When Ir on the La site in A-type lanthana is calculated with DFT (r2SCAN) (remark: this charge state isn't settled), the nearest-neighbour distance dNN of Ir (neighbour: O), charge +6 is 1.91 angstrom and the Ir dopant offset from the lattice site at q = +6 is 0.50 angstrom. When Ir on the Hf site in HfO2 (hafnia) in Pca21, no. 29 is calculated with DFT (r2SCAN), the nearest-neighbour distance dNN of Ir (neighbour: O), charge -5 is 2.06 angstrom and the Ir dopant offset from the lattice site at q = -5 is 1.28 angstrom. We ran hybrid DFT (HSE06) on Ir on the Ti site in cubic STO and found that its nearest-neighbour distance dNN of Ir (neighbour: O), charge +3 is 1.86 angstrom, its Ir dopant offset from the lattice site at q = +3 is 0.00 angstrom, its nearest-neighbour distance dNN of Ir (neighbour: O), charge +2 is 1.90 angstrom, its Ir dopant offset from the lattice site at q = +2 is 0.00 angstrom, its nearest-neighbour distance dNN of Ir (neighbour: O), charge +1 is 1.89 angstrom and its Ir dopant offset from the lattice site at q = +1 is 0.00 angstrom.